According to binary-encounter-Bethe (BEB) theory on G0W0 levels//ωB97X-D3(BJ), gaseous SiCl2I (name: dichloroiodosilyl radical) (remark: this method missed its lab check) has a total electron ionization (EI) cross-section maximum of 15.3 Å².

At the rev-vdW-DF2//r2SCAN+rVV10 level, the reaction Ga* + 3 F* + 3 H2O(g) → Ga vacancy + Ga(OH)3(g) + 3 HF(g) at a top Ga atom (originally bonded to 5 F) on 5-coordinated surface site of GaF3 (01-12) (surface area of 2.01 nm² per cell) (remark: r2SCAN+rVV10 missed its lab check on which materials etch) shows an overall reaction energy, normalized per atom removed of 4.35 eV.

At the r²SCAN level, Pca2₁ HfO2 with 12.5% La on cation sites and compensating vacancies on 3.12% of O sites, dopants filling adjacent cation planes perpendicular to the b axis in turn (Hf28La4O62 cell at its equilibrium lattice parameters) (remark: not checked against measurements) shows a calculated band gap (counting any defect levels) of 3.9 eV.

According to r2SCAN with semicore states, the 18 Zn atoms in amorphous In-Ga-Zn oxide (In:Ga:Zn = 1:2:1) (defect-free, quenched sample 7) (remark: such values missed their lab check; a learned potential made the glass) has a ⁶⁷Zn C_Q magnitude averaged over all sites of 22.0 MHz and a mean absolute ⁶⁷Zn C_Q of the 15 ZnO4 sites of 22.1 MHz.

According to r2SCAN+rVV10, Ru-doped 2H-WSe2 (P63/mmc) with 4.17% of W sites substituted (6.7×10²⁰ cm⁻³) (bulk layered crystal, periodic array of neutral dopants, at the undoped r2SCAN+rVV10 lattice, site symmetry mm2) (remark: not checked against measurements; another form is close in energy, and other methods may prefer it) has a strain along the c axis if the cell were allowed to relax of -0.101 %, a fractional change in lattice spacing normal to c if the supercell were relaxed of 0.094 %, a relative change in lattice parameter per unit dopant concentration of 0.43 Å³ and a calculated lattice-strain contribution to the doping-induced band gap change of -0.006 eV.

At the G0W0@ωB97X-D3(BJ)//ωB97X-D3(BJ) level, gaseous RhF(OH) (name: fluoro(hydroxo)rhodium) (remark: not checked against measurements) shows an ionization energy of occupied level 13, counted from the highest, degenerate levels grouped of 17.5 eV, an ionization energy of occupied level 14, counted from the highest, degenerate levels grouped of 18.1 eV, an ionization energy of occupied level 15, counted from the highest, degenerate levels grouped of 30.4 eV, an ionization energy of occupied level 16, counted from the highest, degenerate levels grouped of 31.2 eV and an ionization energy of occupied level 17, counted from the highest, degenerate levels grouped of 34.9 eV.

At the RPBE on rescaled r2SCAN geometries level, decohesion at a (111) layer of hafnium atoms substituting for rhodium in rhodium (Fm-3m) (Hf areal density 4.0 nm⁻², i.e. 1 per 4 in-plane primitive cells, uncharged cell, interlayer spacing 2.19 Å at the cut) (remark: not checked against measurements; may be of another magnetic state) shows a change in rigid work of separation per Hf atom relative to the pure crystal of 0.21 eV, a peak cohesive stress in unrelaxed cleavage, approximated by the stress at r2SCAN's peak-stress opening of 28.9 GPa and a relative change in peak traction compared with the pure crystal, estimated at the r2SCAN peak opening of -2.9 %.

According to RPBE on rescaled r2SCAN geometries, interstitial B (B_i) in pentatitanium trisilicide (P63/mcm) (most favorable B site, 6-fold coordinated by Ti, μ_B = μ(α-rhombohedral B)) (remark: not checked against measurements) has a solution energy without ZPE correction of -1.00 eV.

According to optB88-vdW//rev-vdW-DF2, the reaction AlH(Cp)* → Al(Cp)* + H* on Al-terminated NiAl(100) (remark: this method puts whole depositions too far uphill; an adsorbate's ring lies on the surface, and has nearly left its metal) has an energy change of the surface reaction, each species adsorbed on its own of 0.02 eV.

At the HSE level, a regular Si-O bond near the interface of SiO2 on Si0.5Ge0.5(001) strained to Si (0.6 Å into the Si0.5Ge0.5 from interface 1, total charge 0, reaction: Si-O + H2O → Si-OH + H-O) (remark: one path at one site in one model; not checked against measurements) shows an energy change from the isolated neutral site and gaseous H2O to the initial state of 0.22 eV, an ETS relative to neutral site + H2O(g) of 1.79 eV and an EFS relative to neutral site + H2O(g) of 1.22 eV.

At the PBE0-D3(BJ) on r2SCAN+rVV10 geometries level, the reaction S-S + NH3 → S-NH2 + H-S of one molecule with one S-S bond in amorphous-phase GeS2 (at one 2.06 Å bond picked as typical, with the attacked S bonded to 2 S, and the leaving S to 1 S and 1 Ge at an angle of 96° to the bond) (remark: a learned potential made the glass) shows a calculated band gap at Γ of the host cell before the molecule is added of 3.29 eV, a calculated Eg (supercell, Γ, pre-reaction complex) of 3.17 eV, a calculated supercell bandgap at the Γ point in the transition state of 3.25 eV and a calculated supercell band gap at Γ in the product state of 3.28 eV.

At the GGA-PBEsol level, wurtzite AlN with Fe on 8.33% of the cation sites (stress-free, one quasi-random Al44Fe4N48 cell) (remark: not checked against measurements) shows a lattice constant a of 3.121 Å and a lattice constant c of 4.998 Å.

According to r²SCAN, an added Sb atom in ZrN (Fm-3m) (having taken the site of one N, which it pushed off) has a partial charge on antimony from Bader analysis of -1.40 e, a μ(Sb) of 0 μ_B, a relaxation volume of 37.5 Å³, a d_min(Sb-Zr) of 2.57 Å and a d_min(Sb-N) of 3.24 Å.

At the r2SCAN on HSE06 geometries level, the Mg–Mg complex (Mg_Ga–Mg_Ga) in beta-gallium oxide (C2/m) (charge +1, spin 3/2, on the Ga site with 6 O at a mean 2.00 Å and the Ga site with 6 O at a mean 2.00 Å, about C1 symmetry, nucleus: O with 2 Ga at 1.91 to 2.10 Å and 1 Mg at 2.14 Å, 3.15 Å from the atom with the most spin) (remark: in a test radical the isotropic part was over 25% off the all-electron value) shows an isotropic ¹⁷O HFCC of -31.3 MHz and a ¹⁷O dipolar hyperfine coupling T (A∥ = a_iso + 2T) of -37.8 MHz.

At the DD-PBE0 on HSE06 geometries level, the F–Ti complex (F_O–Ti_Hf) in ordered Hf0.5Zr0.5O2 (Pc) (polar orthorhombic phase, Hf and Zr in alternate (001) planes, charge -1, spin 1, on the O site with 2 Hf and 1 Zr at a mean 2.11 Å, about C1 symmetry, nucleus: O with 1 Hf at 2.10 Å, 2 Zr at 2.13 to 2.18 Å and 1 Ti at 2.20 Å, 2.2 Å from the atom with the most spin) shows an isotropic ¹⁷O HFCC of 1.26 MHz, a ¹⁷O dipolar hyperfine coupling T (A∥ = a_iso + 2T) of -1.16 MHz and a N↑ − N↓ in the atom's Voronoi cell of 0.038 electrons.

According to r2SCAN+rVV10, 1T-SnSe2 (monolayer, free-standing), defect: Pd adatom (remark: the adatom has sunk in, nearly as a split interstitial; not checked against measurements) has an E_form (neutral, fcc Pd reference) of 0.49 eV.

At the LAK on r2SCAN geometries level, a Ga atom (neighbours O at 1.86, 1.87, 1.91 and 2.19 Å; H at 1.66 Å; nearest metal Zn at 3.03 Å; 1.66 Å from the defect) at an O vacancy holding one H (charge -1; as H on metal; the missing O was bonded to 2 In and 1 Zn; nearest metals In at 1.8 Å, In at 1.9 Å, Zn at 2.2 Å, Ga at 2.8 Å and Ga at 3.0 Å) in InGaZnO4 with an amorphous structure (remark: such values missed their lab check; a learned potential made the glass; the structure isn't a minimum in HSE06; it may ionize in a larger cell; metals trap two of the electrons, and in HSE06 such forms are almost never as stable as charge +1; the sign means little, as η is near 1) shows a ⁷¹Ga QCC (C_Q) of 10.2 MHz and a quadrupolar asymmetry parameter ηQ of 0.93.

According to PBEsol ΔSCF on r2SCAN+rVV10 geometries, an O atom (in OS; bonded to S) of reacted SOCl2 (split into ClOS (on Ir and O) and Cl (on Ir)) on Ir(111), with a quarter layer of O in fcc hollows (2×2) (coverage 0.98 per nm²) (remark: not checked against measurements; other products may be lower) has a BE(O 1s) + Φ(adsorbate-free surface) − BE(O 1s, O bonded to S in SOCl2 gas) of -2.65 eV.

At the HSE06 on r2SCAN+rVV10 geometries level, B3-type AlN with cation-site occupancies of 12.5% Li and 12.5% V (fully relaxed Al36Li6V6N48 supercell, one special quasi-random structure) (remark: not checked against measurements) shows a valence band offset relative to the wurtzite phase (anion-aligned) of -0.01 eV and a ΔCBM vs. wurtzite, anion alignment of 0.16 eV.

At the r2SCAN with semicore states level, an In atom (bonded to 6 O at 2.13 to 2.46 Å) in amorphous In-Zn-O with In:Zn = 5:1 (pristine structure from quench run 7) (remark: such values missed their lab check, which had only other elements; a learned potential made the glass) shows a C_Q (e²qQ/h) of ¹¹⁵In of 204 MHz.

At the G0W0@ωB97X-D3(BJ)//ωB97X-D3(BJ) level, gaseous VEtCl3 (name: trichloro(ethyl)vanadium) (remark: not checked against measurements) shows an ionization energy of occupied level 13, counted from the highest, degenerate levels grouped of 13.7 eV, an ionization energy of occupied level 14, counted from the highest, degenerate levels grouped of 14.0 eV, an ionization energy of occupied level 15, counted from the highest, degenerate levels grouped of 14.1 eV, an ionization energy of occupied level 16, counted from the highest, degenerate levels grouped of 15.3 eV, an ionization energy of occupied level 17, counted from the highest, degenerate levels grouped of 16.2 eV and an ionization energy of occupied level 18, counted from the highest, degenerate levels grouped of 20.8 eV.

At the optB86b-vdW on r2SCAN geometries level, Sn migration by the vacancy mechanism in RhAl (Pm-3m) (on Al's site, paired with a vacancy of Al) (remark: not checked against measurements) shows a vacancy–solute binding energy, positive for attraction of 0.41 eV.

At the r2SCAN on HSE06 geometries level, Pt substituting for Zn (Pt_Zn) in wurtzite zinc oxide (charge -1, spin 1/2, about Cs symmetry, nucleus: Zn with 4 O at 1.95 to 2.02 Å, 3.73 Å from the atom with the most spin) (remark: the isotropic part lacks core polarization) shows an a_iso(⁶⁷Zn) of 8.31 MHz and an axial hyperfine parameter b(⁶⁷Zn) (where A∥ = a + 2b) of 0.85 MHz.

According to HSE06 on r2SCAN geometries, a Zn atom (neighbours O at 1.93, 1.96, 2.02 and 2.07 Å; nearest metal In at 2.86 Å; 4.72 Å from the defect) at an O vacancy with one H 2.4 Å away (charge 0; as H on metal; the missing O was bonded to 2 In and 2 Zn; the metals nearest to the vacant site are In at 1.8 Å, In at 2.0 Å, In at 2.5 Å, Zn at 2.5 Å and Zn at 2.8 Å) in amorphous oxide with a metal composition of In:Ga:Zn = 5:1:6 (remark: not checked against measurements; a learned potential made the glass; it may ionize in a larger cell; the isotropic part lacks core polarization; this form is never the stable one in HSE06) has an A_iso(⁶⁷Zn) of 13.7 MHz, a zinc-67 principal hyperfine parameter A of smallest magnitude of 13.0 MHz, a principal value of A(⁶⁷Zn) with the second-largest magnitude of 13.2 MHz and a largest-magnitude principal value of the ⁶⁷Zn hyperfine tensor of 14.9 MHz.